According to PET-OMat-S (machine-learned potential), hexagonal Ti₄GaC₂P (#187) has a volume of 13.2 Å³/atom.

At the BEEF-vdW level, MgHg6Te7 (R3m) shows a volume of 37.8 Å³/atom.

According to HSE06 hybrid DFT, A15 Mo₃Sn (#223) (+0.8% biaxial strain in the (110) plane) has a lowest optical phonon at the zone centre (negative if imaginary) of 103.3 cm⁻¹.

At the DFT (PBEsol) level, Na3Cd2Cl7 (I4/mmm) shows an electron effective mass of 0.44 m_e.